Simulation summary

| Crystal | Space group | Case | Functional | n_film(365 nm) | Im(ñ) of the film at 365 nm |
|---|---|---|---|---|---|
| ScHf2Ir2PtBiSb2 | Imm2 | gap: G0W0, wavelength: 365, period: 100, width: 30, height: 150 | r²SCAN with the gap of G0W0 from r²SCAN, with independent particles | 3.85 | 2.56 |